crystal; symmetry; functional; average volume per atom [Å^3/atom]
Ti2Ta2NbCo5; P4/mmm; DFT-PBEsol; 13.2
tetragonal O6SnSr2Ti; I4/m, #87; DFT (LDA); 12.2